formula & space group & system & functional & remark & result \\
\hline
KLiCrO4 & I-4 & (100) facet, thickness t = 11.0 Å & PBEsol & - & valence band maximum below the vacuum level 5.67 eV \\
ordered TaWS3.5Te0.5 & P1 & neutral vacant sulfur site (site 2 of 7), 24 atoms per supercell & r2SCAN & - & density of states N(E) averaged over approximately E_F ± 0.4 eV 0.415 states/eV per atom \\
HfPdZn4 & P4/mmm & - & HSE06 & doubtful: it includes the strain energy of another functional's geometry & ΔE_f -0.30 eV/atom \\
LaAg4Zn & F-43m & gold substituting for silver, sublattice concentration 1/16 & HSE06 & - & density of states N(E) averaged over approximately E_F ± 0.4 eV 0.394 states/eV per atom \\
ordered Ga0.5Al0.5As0.5Sb0.5 & R3m & (11-20) facet, thickness t = 4.2 Å & HSE03 & - & calculated lowest direct band-gap energy E_dir 2.082 eV \\
MgCu9Sn2 & R-3m & - & vdW-DF3-opt1 & - & density of states N(E) averaged over approximately E_F ± 0.4 eV 0.347 states/eV per atom \\
Ba4In4As3P & Pm & - & SevenNet-0 (machine-learned potential) & - & ΔE_f -0.84 eV/atom \\
SrRh2As2 & I4/mmm & - & r2SCAN & - & density of states N(E) averaged over approximately E_F ± 0.2 eV 0.654 states/eV per atom \\
CaPtGe & P2_13 & (001) facet, thickness t = 12.9 Å & MS-PBEl & doubtful: it includes the strain energy of another functional's geometry & surface energy σ 1.11 J/m² \\
Sb2Se2Te & R3m & arsenic substituting for antimony (next to 3 Se and 3 Te), sublattice concentration 1/14 & DD-r2SCANH & - & calculated largest E_g near the Fermi energy 0.513 eV; calculated HOMO-LUMO energy gap ΔE_HL 0.513 eV \\
dipotassium nickel tetrafluoride & I4/mmm & (001) facet, thickness t = 6.5 Å & r2SCAN+rVV10 & not the ground state & magnetization M 0.29 μB per atom \\
ordered AgSn0.5Ge0.5Te2 & Fmm2 & neutral hydrogen interstitial, 32-atom supercell, referenced to the pure elements & LDA & doubtful: it includes the strain energy of another functional's geometry & E_f 0.58 eV \\
epsilon-FeSi-type nickel monosilicide & - & indium substituting for silicon, sublattice concentration 1/16 & r2SCAN-L & doubtful: the average over energy may be far from the value at the Fermi level itself, and can even change the other way & density of states N(E) averaged over approximately E_F ± 0.4 eV 0.343 states/eV per atom \\
SrZn3 & C2/m & (100) facet, thickness t = 6.1 Å & r2SCAN+rVV10 & - & WF 2.68 eV \\
ordered Cu3In0.5Ga0.5 & P-6m2 & palladium substituting for copper (site 1 of 2), sublattice concentration 1/36 & PBEsol & - & density of states N(E) averaged over approximately E_F ± 0.4 eV 0.300 states/eV per atom \\
CeCr2CSi2 & P4/mmm & neutral vacant chromium site, 24 atoms per supercell & HSE06 & - & density of states N(E) averaged over approximately E_F ± 0.4 eV 0.421 states/eV per atom \\
Ir3Sn4 & R-3m & - & PET-OMAD-S (machine-learned potential) & - & ΔE_f -0.23 eV/atom \\
Ca3Mg2In2 & - & (001) film, around 10 Å in thickness, indices relative to the ordered structure's axes, outermost Ca exchanged for Ba & PBEsol & - & mean nearest-neighbor separation 3.162 Å; vertical height h between the lowest and highest atoms 9.175 Å; substituent–host nearest-neighbor distance in the film 3.520 Å \\
CoPt4 & I4/m & (110) facet, thickness t = 4.3 Å & PBEsol+SOC & - & calculated E_g 0.00 eV \\
Ni4Cu3Al7 & Amm2 & germanium substituting for aluminum (site 2 of 7), x_Ge = 14.3% & r2SCAN+rVV10 & - & density of states N(E) averaged over approximately E_F ± 0.4 eV 0.273 states/eV per atom \\
HfIrNi & P2_1/m & - & r2SCAN & - & density of states N(E) averaged over approximately E_F ± 0.4 eV 0.675 states/eV per atom \\
MnRe3Al2 & Amm2 & - & LDA & doubtful: it includes the strain energy of another functional's geometry & Mn2Al–Re2Al mixing energy (I4/mmm endmembers as reference) 32.29 meV/atom \\
Zr3TiWSi3 & P-6c2 & - & HSE06 & - & density of states N(E) averaged over approximately E_F ± 0.4 eV 0.456 states/eV per atom \\
SrAuP & I4_1md & - & r2SCAN & - & a-axis lattice constant 4.316 Å; lattice parameter c 14.94 Å; density 7.532 g/cm3; mean nearest-neighbor separation 2.744 Å; minimum interatomic distance 2.476 Å \\
Mg5Y & P4/mmm & - & HSE06 & doubtful: it includes the strain energy of another functional's geometry & ΔE_f -0.05 eV/atom \\
K2SiH6 & P-3m1 & neutral Si vacancy, 54-atom cell & r2SCAN & - & maximum displacement of a host atom from its unrelaxed position 2.483 Å \\
ZrS3 & P21/m & Ag substituting for Zr, 1 in 8 & rVV10 & - & substitution energy 6.69 eV \\
ordered Hf0.5Zr0.5SeTe & P3m1 & neutral vacant zirconium site (site 1 of 2), 48 atoms per supercell & HSE06+D3(BJ) & doubtful: the cell, or its vacuum, may be too small for this result & density of states N(E) averaged over approximately E_F ± 0.4 eV 0.121 states/eV per atom \\
TiCr2 & Fd-3m & tantalum substituting for titanium, sublattice concentration 1/8 & SevenNet-l3i5 (machine-learned potential) & - & substitution energy 0.15 eV \\
HfCoSi & I4/mmm & (100) facet, thickness t = 3.7 Å & r2SCAN+rVV10 & - & surface energy σ 2.81 J/m² \\
ordered Na0.5Li0.5RuO3 & C2 & - & vdW-DF2 & - & density of states N(E) averaged over approximately E_F ± 0.4 eV 0.490 states/eV per atom \\
BaPdZnAl & R3m & - & PBEsol & without LO-TO splitting & highest Γ-point phonon frequency 287 1/cm \\